DFT results

compound; space group; system; theory; remark; result
Zr2PtSi2; No. 71; -; PET-MAD-S 1.6 (machine-learned potential); -; bulk modulus 146 GPa
MgFeAlO4; Imma; N substituting for O (next to 2 Al, 1 Fe and 1 Mg), 1 in 16; r2SCAN meta-GGA; -; "net spin magnetization integrated over the cell 1 Bohr magnetons; maximum spin magnetic moment on a single atom 4.065 Bohr magnetons"
V2WMoS8; No. 156; neutral vanadium self-interstitial, 36-atom cell, from the pure elements; optB88-vdW; doubtful: it includes the strain energy of another functional's geometry; E_f -0.62 eV
Hf3Zr3GaSb2; P-62m; -; HSE06 hybrid DFT; doubtful: it includes the strain energy of another functional's geometry; ΔE_f -0.73 eV per atom
Rb3K5Pd4S4Se4; P1; -; r2SCAN meta-GGA; -; "crystallographic density D_x 4.122 g/cm3; average nearest-neighbor distance ⟨d_NN⟩ 2.778 Å; cell parameter a 8.248 Å; unit cell dimension b 8.252 Å; lattice parameter c 8.277 Å; Rb–neighbour distance averaged over the 11 closest atoms 3.512 Å"
CaLa2Ni2; No. 65; (100) facet, 6.2 Å film; HSE06 hybrid DFT; doubtful: it includes the strain energy of another functional's geometry; surface formation energy 0.81 J m-2
Sr2Pd4ZnP3; No. 21; Li dopant on a Pd site (site 1 of 3), 1 in 12; r2SCAN+SOC; -; density of states N(E) averaged over approximately E_F ± 0.4 eV 0.417 states/eV per atom
LaZn2GaGe; No. 67; Al dopant on a Ge site, 1 in 6; DFT (PBEsol); -; density of states N(E) averaged over approximately E_F ± 0.4 eV 0.251 states/eV per atom
V6RhSi; No. 200; -; MS0; -; density of states N(E) averaged over approximately E_F ± 0.4 eV 1.020 states/eV per atom
Y2Pd6P3; No. 157; neutral P self-interstitial, 33-atom cell; r2SCAN-L; -; density of states N(E) averaged over approximately E_F ± 0.4 eV 0.414 states/eV per atom
Sr2MgAu4Si3; No. 115; Ge dopant on a Si site (4-fold site), 1 in 12; r2SCAN meta-GGA; -; "cell parameter a 4.405 Å; lattice parameter c 10.65 Å; ⟨d⟩ from the doped site to its 4 NNs 2.739 Å; ΔV_atom/V_atom 0.424 %"
InYZn; No. 189; -; r2SCAN meta-GGA; -; ΔE_f -0.55 eV per atom
Ca4Au5Si3; No. 8; Sn dopant on a Si site (site 3 of 3), 1 in 9; r2SCAN meta-GGA; -; "cell parameter a 10.59 Å; unit cell dimension b 4.481 Å; lattice parameter c 10.63 Å; ⟨d⟩ from the doped site to its 4 NNs 2.778 Å; ΔV_atom/V_atom 1.695 %"
La3MnFeSb3O14; No. 166; -; r2SCAN meta-GGA; -; theoretical band gap 0.00 eV
TaNbRu5Co; No. 123; Fe dopant on a Co site, 1 in 4; HSE06 hybrid DFT; -; "density of states N(E) averaged over approximately E_F ± 0.4 eV 0.641 states/eV per atom; spin polarization near E_F 2.19 %; maximum spin magnetic moment on a single atom 3.261 Bohr magnetons"
LaAuZn2In; I-4m2; (100) surface, 4.4 Å film; HSE06 hybrid DFT; -; vacuum work function 3.86 eV
PtAg3; -; (11-20)-oriented film, about 8 Å thick ({110} on the underlying cubic axes), with Au for the outermost Ag; HSE06 hybrid DFT; doubtful; density of states N(E) averaged over approximately E_F ± 0.2 eV 0.267 states/eV per atom
Co2Pd; P-62m; neutral Co-on-Pd antisite, 36-atom cell; optPBE-vdW; -; "density of states N(E) averaged over approximately E_F ± 0.4 eV 1.011 states/eV per atom; spin polarization near E_F -72.17 %; net spin magnetization integrated over the cell 47.78 Bohr magnetons; maximum spin magnetic moment on a single atom 1.816 Bohr magnetons"
Mg2LaPd2; No. 139; (100) facet, 8.2 Å film; HSE06 hybrid DFT; doubtful: it includes the strain energy of another functional's geometry; surface formation energy 0.97 J m-2
SrRhAl4Si2; No. 123; Hg dopant on an Al site, 1 in 16; DFT (PBEsol); -; density of states N(E) averaged over approximately E_F ± 0.4 eV 0.241 states/eV per atom
YCoSi; No. 129; (100) facet, 9.8 Å film; r2SCAN+rVV10; -; vacuum work function 3.42 eV
scheelite-type calcium molybdenum oxide; -; vanadium dopant on a Mo site, 1 in 8; DFT (PBEsol); -; substitution energy 1.28 eV
CaPtGa; No. 187; -; DFT (PBEsol); -; minimum optical phonon frequency ω_min at the Γ point (imaginary modes negative) 99.58 cm-1
MnGaAlO4; Cmcm; neutral Ga-on-Mn antisite, 28-atom cell; DFT (PBEsol); "not the ground state; doubtful: the moment doesn't fit the electron count, so bands are partly filled on this k-mesh"; "net spin magnetization integrated over the cell 15 Bohr magnetons; maximum spin magnetic moment on a single atom 4.281 Bohr magnetons"
wolframite-type NiMoO4; P2/c; Ca substituting for Mo, 25% Ca; DFT-LDA; not the ground state; "net spin magnetization integrated over the cell 4.034 Bohr magnetons; maximum spin magnetic moment on a single atom 0.792 Bohr magnetons"
IrNi3Ge2; No. 26; -; r2SCAN meta-GGA; -; density of states N(E) averaged over approximately E_F ± 0.4 eV 0.387 states/eV per atom
LaAuCu2; No. 160; (11-20) facet, 6.4 Å film; DFT (PBEsol); -; theoretical band gap 0.00 eV
PtPd4Bi; No. 12; -; r2SCAN meta-GGA; -; cell volume per atom 16.4 A^3/atom
HfZrBi; I4mm; neutral Zr vacancy, 27-atom cell, from the pure elements; rev-vdW-DF2; doubtful: it includes the strain energy of another functional's geometry; E_f 1.81 eV
K2TeI2Br2; No. 69; -; HSE06 hybrid DFT; -; cell volume per atom 41.0 A^3/atom
6R-tantalum disulphide; -; Mo dopant on a Ta site (site 1 of 2), 1 in 8; rVV10; -; substitution energy 1.35 eV
Rh2InSn; I4/mmm; (100) surface, 6.5 Å film; WC; -; surface formation energy 1.20 J m-2